First-principles data

- S diffusion along the coincidence interface of Cu(111) with C-terminated 3C-SiC(-1-1-1), matched at 13:9 surface cells, rotated by 13.9°, SiC strained by -1.4% and -1.4%: DFT-PBEsol (remark: the same calculation in r2SCAN missed its lab check; an idealized interface; may depend on the cell's width) activation energy for migration of the S–vacancy pair on Cu sites along [-101] 1.61 eV, activation energy for migration of the S–vacancy pair on Cu sites along [1-21] 1.61 eV